Computed values

| Crystal | Symmetry | System | Theory | Remark | Result |
|---|---|---|---|---|---|
| B1 strontium sulfide | - | -1% uniaxial deformation along [001] | LAK | doubtful | effective mass of electrons 0.44 m_0 |
| PtCuAl | P3m1, No. 156 | - | SevenNet-0 (machine-learned potential) | - | enthalpy of formation -0.4 eV per atom |